Computed values

Within r²SCAN on HSE06 geometries, N-site O (O$_{\mathrm{N}}$) in wurtzite aluminum nitride (space group P6$_3$mc) (charge 0, spin 1/2, about Cs symmetry, nucleus: Al with 4 N at 1.87 to 1.90 Å, 3.12 Å from the atom with the most spin, mean of 2 alike) (remark: this charge is never the stable one) is found to have a ²⁷Al nuclear quadrupole coupling constant (NQCC) of 2.05 MHz and a local spin population from Voronoi analysis of 0.012 electrons.
Within HSE06, Al-site As (As$_{\mathrm{Al}}$) in sapphire (aluminium oxide) (charge -3, spin 1/2, about C1 symmetry, nucleus: Al with 6 O at 1.85 to 2.02 Å, 2.67 Å from the atom with the most spin) (remark: this charge is never the stable one; the sign means little, as η is near 1) is found to have a ²⁷Al nuclear quadrupole coupling constant (NQCC) of 3.56 MHz and an EFG asymmetry parameter η of 0.91.